{"formula": "Bi4 S1 Te5", "sg": "Cm, No. 8", "xc": "r2SCAN+rVV10 and r2SCAN", "wavenumber of the most intense infrared band [1/cm]": 64, "maximum IR mode intensity [km/mol]": 1149, "infrared intensity sum [km/mol]": 6226, "highest longitudinal-optic (LO) polar mode frequency [1/cm]": 218}
{"formula": "Ag1 In5 S8", "sg": "P-42m, No. 111", "xc": "r2SCAN+rVV10 and r2SCAN", "wavenumber of the most intense infrared band [1/cm]": 259, "maximum IR mode intensity [km/mol]": 1146, "infrared intensity sum [km/mol]": 4003, "highest longitudinal-optic (LO) polar mode frequency [1/cm]": 358}
{"formula": "CaFe2O4-type strontium scandate", "xc": "r²SCAN", "wavenumber of the most intense infrared band [1/cm]": 292, "maximum IR mode intensity [km/mol]": 2357, "infrared intensity sum [km/mol]": 6837, "highest longitudinal-optic (LO) polar mode frequency [1/cm]": 668}
{"formula": "Cu1 F1 Nb1 O3", "sg": "P-1, No. 2", "xc": "r2SCAN and HSE06", "wavenumber of the most intense infrared band [1/cm]": 527, "maximum IR mode intensity [km/mol]": 1412, "infrared intensity sum [km/mol]": 6140, "highest longitudinal-optic (LO) polar mode frequency [1/cm]": 1019}
{"formula": "Ba1 Ga2 O8 Si2", "sg": "C2/c, No. 15", "xc": "r²SCAN", "wavenumber of the most intense infrared band [1/cm]": 912, "maximum IR mode intensity [km/mol]": 1185, "infrared intensity sum [km/mol]": 8186, "highest longitudinal-optic (LO) polar mode frequency [1/cm]": 1100}
{"formula": "Al2 Mn1 O8 Te1", "sg": "Cmmm, No. 65", "xc": "r2SCAN+U and HSE06", "wavenumber of the most intense infrared band [1/cm]": 503, "maximum IR mode intensity [km/mol]": 3374, "infrared intensity sum [km/mol]": 11681, "highest longitudinal-optic (LO) polar mode frequency [1/cm]": 875}
{"formula": "Ag1 As3 O8", "sg": "C2/m, No. 12", "xc": "r²SCAN", "wavenumber of the most intense infrared band [1/cm]": 713, "maximum IR mode intensity [km/mol]": 1930, "infrared intensity sum [km/mol]": 7644, "highest longitudinal-optic (LO) polar mode frequency [1/cm]": 970}
{"formula": "CdZnTe2", "sg": "R3m", "xc": "r2SCAN+rVV10 and r2SCAN", "wavenumber of the most intense infrared band [1/cm]": 160, "maximum IR mode intensity [km/mol]": 186, "infrared intensity sum [km/mol]": 530, "highest longitudinal-optic (LO) polar mode frequency [1/cm]": 195}